## trigonal discandium carbide (P-3m1, No. 164), (11-20) slab, 6.6 Å film
SOGGA results
work function: 2.9 eV

## tetragonal ScRuNiSi2 (I-4m2, No. 119), (100) slab, 11.5 Å film
optPBE-vdW results
density of states within about 0.2 eV of the Fermi level: 0.541 states/eV per atom

## trigonal TbAl2Si2 (P-3m1, No. 164), (11-20) slab, 4.2 Å film
GGA-PBEsol results
surface energy: 1.2 J/m²

## Sr2PdIn2 (C2/m), (001) surface, 11.0 Å film
HSEsol results
remark: doubtful
density of states within about 0.2 eV of the Fermi level: 0.566 states/eV per atom

## orthorhombic La3FeC3 (Cmcm, No. 63), (001) slab, 8.2 Å film
r²SCAN results
density of states within about 0.2 eV of the Fermi level: 0.511 states/eV per atom
spin polarisation near the Fermi level: 6.11 %
largest spin moment on one atom: 1.619 μB

## CrPS3Te, substitutional Mn impurity at the Cr site (Mn(Cr)) in a sheet, 1 in 6
GGA-PBEsol results
work function: 5.1 eV

## PtS2 (Fd-3m), neutral S-on-Pt antisite, 24-atom cell, S-rich
HSE results
defect formation energy: 2.2 eV

## Au6CuIn2 (P42/mnm), (100) surface, 8.8 Å film
AM05 results
density of states within about 0.2 eV of the Fermi level: 0.348 states/eV per atom

## monoclinic Y3Fe7Si2 (C2/m, No. 12), neutral antisite Fe on the Y sublattice (Fe(Y)) (16-fold site), 36-atom cell
r²SCAN results
density of states within about 0.4 eV of the Fermi level: 0.547 states/eV per atom
spin polarisation near the Fermi level: -29.27 %
net spin moment of the cell: 45.64 μB
largest spin moment on one atom: 3.232 μB

## trigonal Cd8Te3Se4S (P3m1, No. 156)
r²SCAN results
mean electron mass: 0.10 electron masses

## wurtz-stannite Ag2CdSiS4, substitutional Cr impurity at the Cd site (Cr(Cd)), 1 in 4
HSE results
lattice constant a: 7.740 Å
lattice constant b: 6.971 Å
lattice constant c: 6.614 Å
mean distance from the doped site to its 4 nearest neighbours: 2.449 Å
change in volume per atom: -0.940 %

## ZrSnS2Se2 (P-3m1), Sb substituting for Sn, 1 in 4
r²SCAN+rVV10 results
remark: doubtful: the moment doesn't fit the electron count, so bands are partly filled on this k-mesh
net spin moment of the cell: 0.556 μB
largest spin moment on one atom: 0.090 μB

## tetragonal BaSr2Ca3 (P4/mmm, No. 123)
PET-MAD-S 1.6 (machine-learned potential) results
remark: doubtful: it relaxed to a cell whose proportions differ from the given one's by over 8%
lowest optical phonon at the zone centre (negative if imaginary): 50.23 cm⁻¹

## CsK2Br3 (Immm), neutral Br vacancy (site 2 of 2), 30-atom cell, from the pure elements
r²SCAN results
defect formation energy: 4.5 eV

## monoclinic HfTa2Se6 (C2/m, No. 12)
r²SCAN+D3(BJ) results
volume: 23 Å³ per atom

## HfZr4CN4 (I4mm), O substituting for N (site 2 of 4), 1 in 20
HSE results
density of states within about 0.4 eV of the Fermi level: 0.232 states/eV per atom

## Sc4InAlN6 (Pm), neutral N vacancy (next to 2 Al, 1 In and 3 Sc), 24-atom cell, from the pure elements
r²SCAN results
defect formation energy: 3.4 eV

## trigonal PdNiAuIn2 (P3m1, No. 156)
HSE results
remark: doubtful: it includes the strain energy of another functional's geometry
energy of formation: -0.3 eV per atom

## monoclinic In3Ga3As4Sb2 (Pm, No. 6), substitutional Te impurity at the As site (Te(As)) (site 4 of 4), 1 in 8
GGA-PBEsol results
remark: doubtful
substitution energy: 0.2 eV

## La3CoGa3Ge2 (P-62m), (10-10) surface, 18.6 Å film
MACE-MPA-0 (machine-learned potential) results
surface energy: 0.8 J/m²

## tetragonal BaCa (P4/nmm, No. 129), (100) slab, 9.3 Å film
r²SCAN+SOC results
work function: 2.5 eV

## cubic Ba2WInO6 (Fm-3m, No. 225), substitutional Ca impurity at the Ba site (Ca(Ba)), 1 in 8
HSE results
remark: doubtful: it includes the strain energy of another functional's geometry
substitution energy: 0.8 eV

## hexagonal Mg3Y3CuGe2 (P-62m, No. 189)
HSE results
remark: doubtful
density of states within about 0.2 eV of the Fermi level: 0.173 states/eV per atom

## Ta2W (P-3m1), (10-11) surface, 9.2 Å film
optB88-vdW results
remark: doubtful: it includes the strain energy of another functional's geometry
surface energy: 3.4 J/m²